At the r²SCAN+U level, the (12-1) surface of Ca2MnVO6 (P21/m) (ending in 2 O over O) shows a scalar surface stress ½ Tr f (positive if tensile) of 0.3 N/m.

According to DFT (r2SCAN), a neutral O vacancy in Mg2SiO4 (Cmc21) (site 4a at 0 0.25 0.36, O-rich) has a formation energy without structural relaxation of 6.84 eV and a change in net magnetic moment of 0.0 μ_B.

According to r²SCAN+rVV10, the (20-1) TeSe₅ surface (C2) (top layer a half-occupied layer of Te, then Se, from the bulk band edges) has an ionisation energy of 5.05 eV.

According to hybrid DFT (HSE06), Sc vacancy in cubic Sc2O3 (Ia-3) has a metastable acceptor level (-/0) above Ev of 2.01 eV, a metastable acceptor level (-/0) below Ec of 3.69 eV, a metastable double acceptor level (2-/-) above Ev of 1.84 eV, a metastable double acceptor level (2-/-) below Ec of 3.85 eV, a metastable triple acceptor level (3-/2-) above Ev of 1.47 eV and a metastable triple acceptor level (3-/2-) below Ec of 4.23 eV.

According to DFT (r2SCAN), the (100) Sn₂Au₂Sr surface (P4/nmm) (top layer Sn2Au2Sr, then Sn2Au2Sr) has an outward relaxation of surface Sr atoms relative to the slab center of -0.23 Å and an outward relaxation of surface Au atoms relative to the slab center of -0.16 Å.

According to r²SCAN+rVV10 with HSE06 band edges, Li_Cd in stannite SnCdAg₂S₄ has an acceptor level (-/0) above Ev of 0.09 eV and an acceptor level (-/0) below Ec of 1.22 eV.

At the DFT (r2SCAN) level, the (101) W₇Ta surface (P4/mmm) (top layer a half-occupied layer of TaW, then 2 W) shows a scalar surface stress ½ Tr f (positive if tensile) of 2.7 N/m.

At the r²SCAN with HSE06 band edges level, Ag₂VO₆As (P-1) (remark: only lower bounds) shows an EC − EF at the n-type dopability limit of 0.85 eV.